First-principles data

Hf3SiO8 in P-43m, (111) surface, ending in 3 O over O and Hf3Si, from the bulk band edges; DFT-HSE06; electron affinity (EA) 3.07 eV
PbTeO3 (110) surface in P4_1, terminated by a half layer of Pb2Te2, with 2 O beneath, from the bulk band edges; DFT-r2SCAN; electron affinity (EA) 2.79 eV
Zn4P6N12Te in I-43m, (211) surface, ending in half a plane of N over 2 P, from the bulk band edges; DFT-HSE06; electron affinity (EA) 1.64 eV
La3Os2O10 in C2/m, (110) surface, ending in half a plane of La over O and O, from the bulk band edges; DFT-r2SCAN; electron affinity (EA) 3.38 eV